compound	space group	case	method	remark	result
Mo4IrRhNi2	P4/mmm	-	PET-OMat-S (machine-learned potential)	-	elastic stiffness constant C44 149.3 GPa; Poisson's ratio νH in the Hill approximation 0.316; polycrystalline P-wave velocity 5.794 km/s; aggregate shear-wave velocity VS 3.008 km/s; Debye temperature (elastic) 415.7 K
Ba₆MgCu	I4/mmm, #139	-	PET-OMat-S (machine-learned potential)	-	elastic stiffness constant C44 7.61 GPa; Poisson's ratio νH in the Hill approximation 0.230; polycrystalline P-wave velocity 2.300 km/s; aggregate shear-wave velocity VS 1.363 km/s; Debye temperature (elastic) 122.0 K
Sc₅Tl₃	P4/mmm, #123	-	MACE-MPA-0 (machine-learned potential)	doubtful: it relaxed to a cell whose proportions differ from the given one's by over 8%	elastic stiffness constant C44 44.87 GPa; Poisson's ratio νH in the Hill approximation 0.322; polycrystalline P-wave velocity 3.594 km/s; aggregate shear-wave velocity VS 1.843 km/s; Debye temperature (elastic) 212.5 K
KOH	R3m, #160	-	SevenNet-l3i5 (machine-learned potential)	doubtful: the cell is unstable against strain in DFT	elastic stiffness constant C44 14.25 GPa; Poisson's ratio νH in the Hill approximation 0.348
Rb₂Al₂PbSn	P4mm, #99	-	MACE-MPA-0 (machine-learned potential)	-	elastic stiffness constant C44 9.24 GPa; Poisson's ratio νH in the Hill approximation 0.252; polycrystalline P-wave velocity 2.588 km/s; aggregate shear-wave velocity VS 1.490 km/s; Debye temperature (elastic) 152.4 K
Mg₃PN₃	P6₃/mmc, #194	-	PET-OMat-S (machine-learned potential)	-	elastic stiffness constant C44 81.63 GPa; Poisson's ratio νH in the Hill approximation 0.241; polycrystalline P-wave velocity 7.991 km/s; aggregate shear-wave velocity VS 4.669 km/s; Debye temperature (elastic) 647.7 K
CrVZrN₃	P3m1, #156	-	PET-OMat-S (machine-learned potential)	-	elastic stiffness constant C44 142.0 GPa; Poisson's ratio νH in the Hill approximation 0.274; polycrystalline P-wave velocity 7.615 km/s; aggregate shear-wave velocity VS 4.248 km/s; Debye temperature (elastic) 656.7 K
NbPt₅Cu₂	I4/mmm, #139	-	PET-OMAD-S (machine-learned potential)	-	elastic stiffness constant C44 117.9 GPa; Poisson's ratio νH in the Hill approximation 0.322; polycrystalline P-wave velocity 4.436 km/s; aggregate shear-wave velocity VS 2.275 km/s; Debye temperature (elastic) 312.4 K
Mg2ScN	R-3m	on the lattice of Mg2InN	r²SCAN	-	elastic stiffness constant C44 20.51 GPa; Poisson's ratio νH in the Hill approximation 0.326; polycrystalline P-wave velocity 6.525 km/s; aggregate shear-wave velocity VS 3.313 km/s; Debye temperature (elastic) 430.4 K
Mg2VO3	P-3m1	-	PET-OMat-S (machine-learned potential)	doubtful: it relaxed to a cell whose proportions differ from the given one's by over 8%	elastic stiffness constant C44 101.1 GPa; Poisson's ratio νH in the Hill approximation 0.225; polycrystalline P-wave velocity 8.306 km/s; aggregate shear-wave velocity VS 4.945 km/s; Debye temperature (elastic) 754.0 K
CsHBr₂	I4/mcm, #140	same cell size and shape as TlHBr₂	MACE-MPA-0 (machine-learned potential)	-	elastic stiffness constant C44 7.19 GPa; Poisson's ratio νH in the Hill approximation 0.352; polycrystalline P-wave velocity 2.860 km/s; aggregate shear-wave velocity VS 1.366 km/s; Debye temperature (elastic) 146.4 K
ZrCr2AlC2	P63/mmc	on the lattice of TiCr2AlC2	PET-OMat-S (machine-learned potential)	-	elastic stiffness constant C44 175.2 GPa; Poisson's ratio νH in the Hill approximation 0.251; polycrystalline P-wave velocity 8.153 km/s; aggregate shear-wave velocity VS 4.700 km/s; Debye temperature (elastic) 699.3 K